Computed values

Compound, Space group, Case, Theory, Remark, Result
Cd3Be2Se5, No. 44, -, HSE, -, calculated minimum vertical band gap 2.230 eV
Bi4SSeTe4, No. 8, -, HSE06+D3(BJ), -, calculated minimum vertical band gap 1.115 eV; hole effective mass (harmonic mean over directions) 0.275 m_e
BaAl4O7, No. 15, -, HSE, -, calculated minimum vertical band gap 5.442 eV
Ca2ZnGe, No. 225, in the unit cell of Ca2ZnSn, r²SCAN, doubtful: the gap is so narrow that the bands may be crossed or inverted, calculated minimum vertical band gap 0.026 eV
C22H24S2, No. 2, -, SOGGA, -, calculated minimum vertical band gap 2.759 eV
Ba2MgS2Br2, No. 139, -, MS-PBEl, -, calculated minimum vertical band gap 3.344 eV
LiCaCl3, No. 36, [001]–[010] shear strain: +2.25%, HSE06+D3, -, calculated minimum vertical band gap 6.903 eV; strain energy 0.557 meV atom⁻¹; shear stress τ 0.340 GPa
C6H6O4, No. 4, at 2 GPa, r²SCAN+D3(BJ), -, calculated minimum vertical band gap 3.483 eV
C3H6N8O6, No. 2, -, HSE06+D3(BJ), -, calculated minimum vertical band gap 3.391 eV
BaAl2HfO6, No. 155, -, GW (G₀W₀@r²SCAN), -, calculated minimum vertical band gap 5.120 eV
Ca2BiNbO6, No. 12, uniaxially strained by -2% along [010], HSE, -, "calculated minimum vertical band gap 3.161 eV; hole effective mass (harmonic mean over directions) 0.521 m_e; strain energy 3.075 meV atom⁻¹; σ (uniaxial, tension positive) -3.321 GPa"
CdSn2ZnO4, No. 44, -, RS-DDH, -, calculated minimum vertical band gap 1.687 eV